When BiGaHfNi2Ti (No. 43) is calculated with DFT-HSE06, the cell volume per atom is 17.3 Å³ per atom.
We ran PET-OMAD-S (machine-learned potential) on Mo3V4 (No. 166) and found that its shear modulus (VRH average) is 47.37 GPa, its Young's modulus (Voigt–Reuss–Hill average) is 132.0 GPa, its C11 is 263.6 GPa, its C12 is 166.7 GPa, its C13 is 184.8 GPa and its C33 is 249.4 GPa.
When In replacing Cd (In_Cd) in CdDyNi4 (No. 216) (1 in 4) is calculated with PET-OMat-S (machine-learned potential) (remark: not the ground state), the substitution energy is -0.28 eV.
We ran DFT-PBEsol on Au4PdSn (No. 2) and found that its density of states N(E) averaged over approximately E_F ± 0.4 eV is 0.340 states/eV per atom.
We ran DFT-PBEsol on In2SeS (P2/m) and found that its cell volume per atom is 24.3 Å³ per atom.
We ran HISS on a neutral Mo-site vacancy (V_Mo) (site 2 of 2) in IrMo2Rh (No. 25) (32-atom cell) and found that its density of states N(E) averaged over approximately E_F ± 0.4 eV is 0.623 states/eV per atom.
We ran HSEsol+SOC on Hg substituting for Al in Al2C (P63/mmc) (1 in 36) and found that its density of states N(E) averaged over approximately E_F ± 0.4 eV is 0.076 states/eV per atom.
We ran DFT-HSE06 on Zn replacing Ge (Zn_Ge) in GeLa3Pt3 (No. 2) (1 in 4) and found that its density of states N(E) averaged over approximately E_F ± 0.4 eV is 0.577 states/eV per atom.
When Ag2CdGeSe2Te2 (No. 42) is calculated with DFT-PBEsol, the enthalpy of formation is -0.17 eV atom⁻¹.
We ran DFT-PBEsol on the (10-10) surface of Sc3Pt3CuGe2 (P-62m) (5.7 Å film) and found that its workfunction is 3.89 eV.
When a neutral Sn-site vacancy (V_Sn) in Au2Sb2Sn (No. 166) (35-atom cell, from the pure elements) is calculated with DFT-r2SCAN, the E_f is 1.34 eV.
When a neutral Zr-site vacancy (V_Zr) (site 3 of 4) in HfN6NbZr4 (No. 156) (36-atom cell) is calculated with DFT-r2SCAN, the density of states N(E) averaged over approximately E_F ± 0.4 eV is 0.278 states/eV per atom.
We ran r²SCAN+SOC on a neutral Ir-site vacancy (V_Ir) in BBaIr2P (No. 107) (25-atom cell, from the pure elements) (remark: doubtful: it includes the strain energy of another functional's geometry) and found that its E_f is 2.25 eV.
We ran DFT-PBEsol on the CSiV3(110) surface (No. 63) (5.8 Å film) and found that its E_surf is 3.21 J/m^2.
When the (001) surface of Nb3Al2C (P4132) (3.5 Å film) is calculated with HISS, the calculated energy band gap is 0.00 eV.
We ran DFT-HSE06 on Sb replacing Nb (Sb_Nb) in NiAs-type NbS (1 in 24) and found that its density of states N(E) averaged over approximately E_F ± 0.4 eV is 0.493 states/eV per atom.